First-principles data

[DFT-PBE] WAlN2 [P3m1, trigonal], ε_biax = +3% in the (0001) plane: lattice strain perpendicular to the (0001) planes = -1.682 %
[DFT-PBE] CuPt-ordered Ga0.5Al0.5As [R3m, rhombohedral], ε_biax = +1% in the (0001) plane: lattice strain perpendicular to the (0001) planes = -0.440 %
[DFT-PBEsol] In5BN4P2 [P3m1, trigonal], ε_biax = -1% in the (0001) plane: lattice strain perpendicular to the (0001) planes = 0.524 %
[DFT-PBE] Ag5LiF6 [P-3m1, trigonal], ε_biax = -1% in the (0001) plane: lattice strain perpendicular to the (0001) planes = 0.865 %
[DFT-PBEsol] Cd2MgS3 [P3m1, trigonal], ε_biax = +2.4% in the (0001) plane: lattice strain perpendicular to the (0001) planes = -2.118 %
[DFT (r2SCAN)] Hf5Ga3 [P63/mcm, hexagonal], ε_biax = +2.4% in the (0001) plane: lattice strain perpendicular to the (0001) planes = -1.432 %
[DFT-PBEsol] Al2InGa3Sb6 [P31m, trigonal], ε_biax = -2.4% in the (0001) plane: lattice strain perpendicular to the (0001) planes = 1.101 %
[rev-vdW-DF2] ordered W0.5Mo0.5Te2 [P-6m2, hexagonal], ε_biax = -0.75% in the (0001) plane: lattice strain perpendicular to the (0001) planes = 0.373 %
[DFT-PBEsol] SnGe [R3m], +1% biaxial strain in the (0001) plane: lattice strain perpendicular to the (0001) planes = -0.631 %
[DFT-PBE] Cr5Te8 [P-3m1, trigonal], ε_biax = +1% in the (0001) plane: lattice strain perpendicular to the (0001) planes = -1.080 %
[rev-vdW-DF2] GeSb2S4 [R3m], -0.75% biaxial strain in the (0001) plane: lattice strain perpendicular to the (0001) planes = 0.899 %
[DFT-PBEsol] silica [P6222, hexagonal], ε_biax = -0.5% in the (0001) plane: lattice strain perpendicular to the (0001) planes = 0.597 %
[DFT-PBEsol] AgCuAl3 [P3m1, trigonal], ε_biax = -1.6% in the (0001) plane: lattice strain perpendicular to the (0001) planes = 1.350 %
[r2SCAN+D3(BJ)] WMoS3Se [P3m1, trigonal], ε_biax = +2.4% in the (0001) plane: lattice strain perpendicular to the (0001) planes = -0.889 %
[rev-vdW-DF2] Sc2GeSb2Se7 [P-3m1], -0.75% biaxial strain in the (0001) plane: lattice strain perpendicular to the (0001) planes = 0.577 %
[DFT-PBE] InGaZnO4 [R3m], +0.75% biaxial strain in the (0001) plane: lattice strain perpendicular to the (0001) planes = -0.710 %
[PBE+D3(BJ)] Mo3ReS5Se3 [P3m1, trigonal], ε_biax = +0.8% in the (0001) plane: lattice strain perpendicular to the (0001) planes = -0.286 %
[DFT (r2SCAN)] Cd3Hg3Be5ZnS12 [P31m, trigonal], ε_biax = -1.5% in the (0001) plane: lattice strain perpendicular to the (0001) planes = 0.868 %
[DFT-PBEsol] α-gallium oxide [R-3c, rhombohedral], ε_biax = -1.6% in the (0001) plane: lattice strain perpendicular to the (0001) planes = 1.239 %
[DFT-PBE] NaLiTa2O4 [P-3m1, trigonal], ε_biax = -0.8% in the (0001) plane: lattice strain perpendicular to the (0001) planes = 0.310 %
[DFT-PBEsol] VGe2Sb [R3m, rhombohedral], ε_biax = +0.8% in the (0001) plane: lattice strain perpendicular to the (0001) planes = -0.595 %
[DFT-PBE] Ti2PBr [P-6m2, hexagonal], ε_biax = +2% in the (0001) plane: lattice strain perpendicular to the (0001) planes = -1.100 %
[DFT-PBEsol] CuGaO2 [R3m], -1.5% biaxial strain in the (0001) plane: lattice strain perpendicular to the (0001) planes = 1.942 %
[DFT-PBEsol] CoNi3Si4 [R3], -1% biaxial strain in the (0001) plane: lattice strain perpendicular to the (0001) planes = 0.938 %
[DFT-PBE] Fe2Co4InSi [R-3m, rhombohedral], ε_biax = +2% in the (0001) plane: lattice strain perpendicular to the (0001) planes = -1.472 %
[DFT-PBEsol] InGa2Bi3 [P3m1], +0.8% biaxial strain in the (0001) plane: lattice strain perpendicular to the (0001) planes = -0.615 %
[PBE+D3(BJ)] ε-indium monoselenide [P-6m2, hexagonal], ε_biax = -1.6% in the (0001) plane: lattice strain perpendicular to the (0001) planes = 1.216 %
[DFT-PBEsol] Sc2InAlN4 [R3m, rhombohedral], ε_biax = +0.5% in the (0001) plane: lattice strain perpendicular to the (0001) planes = -0.227 %
[DFT-PBE] Ga2AlP2As [P3m1, trigonal], ε_biax = -2.4% in the (0001) plane: lattice strain perpendicular to the (0001) planes = 1.112 %
[DFT-PBEsol] HfCd2 [P63/mmc, hexagonal], ε_biax = -2% in the (0001) plane: lattice strain perpendicular to the (0001) planes = 1.529 %
[DFT-PBE] Ga2AlN3 [P3m1, trigonal], ε_biax = +0.5% in the (0001) plane: lattice strain perpendicular to the (0001) planes = -0.240 %
[rVV10] WMoSe2Te2 [P3m1], +1.5% biaxial strain in the (0001) plane: lattice strain perpendicular to the (0001) planes = -0.781 %